[LDA] orthorhombic CoFe2(010) surface [Cmmm, No. 65], 11.8-Å-thick slab: magnetization M = 2.3 μB/atom
[GGA-PBE] orthorhombic CoAs(001) surface [Pnma, No. 62], 11.7-Å-thick slab: magnetization M = 0.0 μB/atom
[HSE] rhombohedral AuCrS2(11-20) surface [R-3m, No. 166], 7.1-Å-thick slab: magnetization M = 0.8 μB/atom
[vdW-DF] 2H-VS2 [P6_3/mmc, No. 194], two-dimensional structure, 4 layers thick: magnetization M = 0.3 μB/atom
[GGA-PBE] L12 Fe3Pt [Pm-3m, No. 221]: magnetization M = 2.0 μB/atom; vs measured: saturation moment per atom = 2.2 μB (Cu3Au (L1_2) type, ordered, extrapolated to 0 K, magnetization)
[GGA-PBE] D019 MoCo3(10-10) surface [P6_3/mmc, No. 194], 13.3-Å-thick slab: magnetization M = 0.4 μB/atom
[GGA-PBEsol] Ti3In, thin film exposing the (0001) face, ≈7 Å thick, In → Ga substitution at the outermost In sites: magnetization M = 0.5 μB/atom
[LDA] rhombohedral CuCrSe2(11-20) surface [R3m, No. 160], 5.5-Å-thick slab: magnetization M = 0.8 μB/atom